Computed values

crystal; symmetry; case; method; remark; result
VNa2KO4; I-42m, #121; (100)-oriented surface, 14.3 Å film; r2SCAN+rVV10; -; surface energy 0.7 J/m²
Ir5Ru9; P3m1, #156; -; r2SCAN+rVV10; -; density of states within about 0.4 eV of the Fermi level 0.839 states/eV per atom
AlZr2Si2; Immm, #71; -; GGA-PBEsol; -; volume 17 Å³ per atom
Fe4Pt3Pd2; C2/m; (001) surface, 23.0 Å film; GGA-PBEsol; -; "density of states within about 0.2 eV of the Fermi level 0.839 states/eV per atom; spin polarisation near the Fermi level -56.50 %; largest spin moment on one atom 3.175 μB"
AlInS2Se; Cmc2_1, #36; two-dimensional (2D) nanosheet, 1 layer; rev-vdW-DF2; -; ionization potential 6.8 eV
SiN2; Pa-3; Au substituting for Si, 1 in 8; r²SCAN; -; substitution energy 8.2 eV
Ti6C2N; P42/mnm; (100) surface, 9.9 Å film; r²SCAN; -; work function 3.0 eV
Y3Ag2Al7; C2/m; Zn substituting for Al (6-fold site), 1 in 21; PET-OMat-S (machine-learned potential); -; substitution energy 0.2 eV
BaAsF; Cmcm; (001) surface, 8.7 Å film; GGA-PBEsol; -; work function 3.1 eV
cesium sodium yttrium chloride (Cs2NaYCl6); Fm-3m, #225; neutral cesium vacancy (V_Cs), 30-atom cell; HISS; doubtful; net spin moment of the cell 1 μB
VZrHf2Se8; P2/m, #10; substitutional tantalum impurity at the hafnium site (Ta_Hf) (site 1 of 2), 1 in 4; r2SCAN+D3(BJ); -; "density of states within about 0.4 eV of the Fermi level 0.209 states/eV per atom; spin polarisation near the Fermi level 73.35 %; net spin moment of the cell 3.008 μB; largest spin moment on one atom 1.758 μB"
In4Ga4P3As5; Pm; Si substituting for As (site 3 of 5), 1 in 10; r²SCAN; doubtful; substitution energy 1.7 eV
Al2SiO5; Pnnm, #58; substitutional gallium impurity at the silicon site (Ga_Si), 1 in 4; GGA-PBEsol; -; "net spin moment of the cell 1 μB; largest spin moment on one atom 0.229 μB"
BiCuO3; Pnma, #62; (100)-oriented surface, 6.6 Å film; MACE-MPA-0 (machine-learned potential); -; surface energy 0.3 J/m²
Ag4TiSc; P4/mmm, #123; -; r²SCAN; -; "density of states within about 0.4 eV of the Fermi level 0.421 states/eV per atom; spin polarisation near the Fermi level 11.79 %; largest spin moment on one atom 0.769 μB"
MnAl6; Cmcm; Ag substituting for Mn, 1 in 6; rMS-RPBEl; doubtful: it includes the strain energy of another functional's geometry; substitution energy 1.5 eV
PZT 75/25 (Pb4Zr3TiO12); Cm, #8; -; MACE-MPA-0 (machine-learned potential); -; "shear modulus (Hill average) 39.63 GPa; Young's modulus (Hill average) 106.1 GPa; Poisson's ratio (Hill average) 0.339"
Ga5Ni; I4/mcm, #140; substitutional cobalt impurity at the nickel site (Co_Ni), 1 in 4; r²SCAN; doubtful; substitution energy 0.3 eV
In4Rh; P4/mmm, #123; (001)-oriented surface, 6.0 Å film; r²SCAN; -; density of states within about 0.2 eV of the Fermi level 0.887 states/eV per atom
PdNb5Ti2; I4/mmm, #139; -; PET-MAD-S 1.6 (machine-learned potential); -; volume 17 Å³ per atom
germanium monosulfide (GeS); -; substitutional nitrogen impurity at the sulfur site (N_S) in a sheet, 11.1% N; LDA; doubtful: a missing or small moment may come from starting with too little spin, or none; "calculated widest gap near the Fermi level 1.751 eV; calculated gap between filled and empty levels 0.000 eV"
manganese bromide (MnBr2); P6_3mc, #186; two-dimensional (2D) nanosheet, 3 layers; rev-vdW-DF2; -; ionization potential 6.0 eV
Mo4STe7; P1, #1; neutral tellurium vacancy (V_Te) (site 7 of 7), 24-atom cell, from the pure elements; N12; doubtful: it includes the strain energy of another functional's geometry; defect formation energy 3.0 eV
lanthanum vanadite (LaVO3); Pnma, #62; (100)-oriented surface, 8.2 Å film; GGA-PBEsol; not the ground state; net moment 0.4 μB per atom
CuAu14Ge; Amm2, #38; neutral gold vacancy (V_Au) (site 4 of 7), 32-atom cell; LDA; -; density of states within about 0.4 eV of the Fermi level 0.334 states/eV per atom
CdSnZn2Te4; I-4; -; HSE06; -; "calculated smallest direct gap 1.849 eV; hole mass (harmonic mean over directions) 0.477 m_e"
SnGaMg14; Amm2, #38; neutral interstitial magnesium (Mg_i), 32-atom cell; HSE06; -; density of states within about 0.4 eV of the Fermi level 0.340 states/eV per atom
Ga7As5Sb2; Cm; Si substituting for Sb (site 1 of 2), 1 in 6; SG4; -; substitution energy 0.3 eV
Mo4TaTi; Cmmm, #65; neutral molybdenum vacancy (V_Mo) (site 2 of 2), 36-atom cell; r2SCAN+SOC; -; density of states within about 0.4 eV of the Fermi level 0.700 states/eV per atom
In3Au2Sb; P-4m2, #115; substitutional zinc impurity at the gold site (Zn_Au), 1 in 8; HSE06; -; substitution energy 0.8 eV
Bi4AuPd2; R-3m, #166; neutral palladium vacancy (V_Pd), 28-atom cell; GGA-PBEsol; -; density of states within about 0.4 eV of the Fermi level 0.441 states/eV per atom
NbRb2Br4I2; I4/mmm, #139; neutral rubidium vacancy (V_Rb), 36-atom cell; HSE06; doubtful: a missing or small moment may come from starting with too little spin, or none; density of states within about 0.4 eV of the Fermi level 0.444 states/eV per atom